Simulation summary

SiH3Cl(ads) → SiH3(ads) + Cl(ads) on iPr-amd-precovered (1.3 nm⁻²) Ni/Si-terminated NiSi(111), 1.54 nm² cell, iPr-amd: N,N'-diisopropylacetamidinate
functional: r2SCAN+rVV10//rev-vdW-DF2
remark: the same calculation in rev-vdW-DF2 missed its lab check on clean surfaces' barriers; an adsorbed state may be short-lived; only an estimate, as no saddle converged
activation energy (Ea) relative to the adsorbed reactant state: 0.02 eV

reaction Ti(N(CH3)2)2Cl2* → Ti(CH3NCH2)(N(CH3)2)Cl2* + H* on Si-terminated C54-TiSi2(111) precovered with 5.1 I per nm², surface cell area 1.36 nm²
functional: r2SCAN+rVV10//rev-vdW-DF2
remark: the same calculation in rev-vdW-DF2 missed its lab check on clean surfaces' barriers
activation energy (Ea) relative to the adsorbed reactant state: 1.33 eV
apparent activation barrier, referenced to the gas-phase reactant: 0.65 eV

the reaction N2O* → N2* + O* on Ru(0001) precovered with 2.9 tmm per nm², 1.02 nm² cell, tmm: trimethylenemethane
functional: optB88-vdW//rev-vdW-DF2
remark: the same calculation in rev-vdW-DF2 missed its lab check on clean surfaces' barriers; the saddle has no imaginary mode on a rigid slab; the saddle is mainly another motion than the bond's breaking
activation energy (Ea) relative to the adsorbed reactant state: 0.21 eV
reverse activation energy relative to the separately adsorbed products: 2.81 eV
apparent activation barrier, referenced to the gas-phase reactant: -0.83 eV
transition-state destabilisation relative to the clean surface, both energies referenced to the gas (positive = less stable): 0.34 eV

HCOOH* → HCOO* + H* over Mo(110) carrying 1.1 PhMe/nm², surface cell area 1.75 nm²
functional: r2SCAN+rVV10//rev-vdW-DF2
remark: the same calculation in rev-vdW-DF2 missed its lab check on clean surfaces' barriers
activation energy (Ea) relative to the adsorbed reactant state: 0.57 eV
reverse activation energy relative to the separately adsorbed products: 1.88 eV

elementary step CH3OH* → CH2OH* + H* on CO-covered Ir(111) with 7.8 preadsorbed CO per nm², surface cell area 1.03 nm²
functional: rev-vdW-DF2
remark: this method missed its lab check on clean surfaces' barriers; the layer rearranges into a higher form than its reference, and a lower one may exist
activation energy (Ea) relative to the adsorbed reactant state: 1.00 eV
reverse activation energy relative to the separately adsorbed products: 0.99 eV
apparent activation barrier, referenced to the gas-phase reactant: 0.59 eV
transition-state destabilisation relative to the clean surface, both energies referenced to the gas (positive = less stable): 0.58 eV

dissociation of adsorbed AlClI into AlCl* and I* on Al-terminated Ni2Al3(10-11)
functional: optB88-vdW//rev-vdW-DF2
remark: the same calculation in rev-vdW-DF2 missed its lab check
activation energy (Ea) relative to the adsorbed reactant state: 0.17 eV

reaction SiH3CH3* → CH3* + SiH3* on Si-terminated CoSi2(111) precovered with 1.3 iPr-amd per nm², 1.49 nm² cell, iPr-amd: N,N'-diisopropylacetamidinate
functional: optB88-vdW//rev-vdW-DF2
remark: the same calculation in rev-vdW-DF2 missed its lab check on clean surfaces' barriers
activation energy (Ea) relative to the adsorbed reactant state: 1.94 eV
reverse activation energy relative to the separately adsorbed products: 2.28 eV
apparent activation barrier, referenced to the gas-phase reactant: 1.56 eV

MoOCl4* → MoCl4* + O* on I-precovered, Si-terminated tetragonal MoSi2(112) (5.6 I/nm²), surface cell area 1.24 nm²
functional: optB88-vdW//rev-vdW-DF2
remark: the same calculation in rev-vdW-DF2 missed its lab check on clean surfaces' barriers; the surface itself rearranges; the layer rearranges into a higher form than its reference, and a lower one may exist; the barrier may be too high, as the path starts above the reactants' lowest state; the search may have missed a lower arrangement of the layer
activation energy (Ea) relative to the adsorbed reactant state: 1.63 eV

reaction Rh(CH2CHCHCH2)(Cp)* → Rh(CH2CHCHCH)(Cp)* + H* on Rh(111) precovered with 5.7 NH per nm², surface cell area 1.57 nm²
functional: RPBE//rev-vdW-DF2
remark: an adsorbate's ring lies on the surface, and has nearly left its metal; an adsorbed state may be short-lived; the reactant is unbound in this method, so this means little
activation energy (Ea) relative to the adsorbed reactant state: 1.05 eV

reaction Cu(Me-amd)* → Cu(CH3NC(CH3)NCH2)* + H* on Al-terminated θ-CuAl2(001) precovered with 6.2 C2H5 per nm², 1.46 nm² cell, Me-amd: N,N'-dimethylacetamidinate
functional: rev-vdW-DF2
remark: this method missed its lab check on clean surfaces' barriers; the surface itself rearranges; the layer rearranges into a higher form than its reference, and a lower one may exist; the layer has a lower arrangement that the search missed
activation energy (Ea) relative to the adsorbed reactant state: 1.54 eV

the reaction AlH(acac)* → AlH* + acac* on Al/Ru-terminated RuAl(110), acac: acetylacetonate
functional: rev-vdW-DF2
remark: this method missed its lab check; DFT didn't follow the whole path
activation energy (Ea) relative to the adsorbed reactant state: 1.51 eV

reaction Al(CH3O)(CH3)* → Al(CH3O)* + CH3* on Al-terminated D0₂₃-ZrAl3(110)
functional: r2SCAN+rVV10//rev-vdW-DF2
remark: the same calculation in rev-vdW-DF2 missed its lab check
activation energy (Ea) relative to the adsorbed reactant state: 0.94 eV

reaction Hf(N(CH3)2)4(NH2)* → Hf(N(CH3)2)4(NH)* + H* on Hf/N-terminated HfN(100)
functional: RPBE//rev-vdW-DF2
activation energy (Ea) relative to the adsorbed reactant state: 1.25 eV

reaction CH* → C* + H* on Si-terminated tetragonal WSi2(112) precovered with 4.8 Cl per nm², surface cell area 1.24 nm²
functional: rev-vdW-DF2
remark: this method missed its lab check on clean surfaces' barriers; the surface itself rearranges
activation energy (Ea) relative to the adsorbed reactant state: 1.83 eV
reverse activation energy relative to the separately adsorbed products: 0.62 eV
transition-state destabilisation relative to the clean surface, both energies referenced to the gas (positive = less stable): 0.01 eV

the reaction SiHBr* → SiBr* + H* on Si-terminated Mo5Si3(110)
functional: RPBE//rev-vdW-DF2
activation energy (Ea) relative to the adsorbed reactant state: 0.38 eV

Al(CH3)Cl(ads) → AlCl(ads) + CH3(ads) on Co(0001)
functional: rev-vdW-DF2
remark: this method missed its lab check
activation energy (Ea) relative to the adsorbed reactant state: 0.38 eV